{"compound": "intermediate in the aqueous cleavage of the Si-Si bond of SiHF2-SiH3 (a cluster model of silicon) by HF", "system": "3 further explicit waters, etchant at 1 mol/L, associative path; at this point: adduct", "method": "ωB97M-V/SMD//B3LYP-D4", "Wiberg bond index of the Si–Si bond to the leaving group": 0.92, "charge of the central Si in Knizia's intrinsic atomic orbital scheme [e]": 1.35, "IAO-derived partial atomic charge on the Si being displaced [e]": 0.29}
{"compound": "Cl substituting for Si at the (113) twin boundary in C54 TiSi2", "system": "substituting on the most open Si site, one solute atom per 0.72 nm², with a the shortest axis and c the longest", "method": "r2SCAN", "remark": "not checked against measurements", "solute segregation energy, referenced to a substitutional site in bulk TiSi2 (negative values favour segregation) [eV]": -0.94}